Calculated properties

crystal	symmetry	theory	calculated band gap [eV]
Hf₆ON₂	P-31m, trigonal	hybrid DFT (HSE06)	0.00
PbAl(OH)2F3	P-1	hybrid DFT (HSE06)	5.93